1. Ni-Co-Sn compound NiCo2Sn2 in P3m1, trigonal: HSE03 calculated band gap 0.0 eV
2. Ga2TeS in P6_3mc, hexagonal, under 4 GPa pressure: r²SCAN+D3(BJ) V/N 23 A^3/atom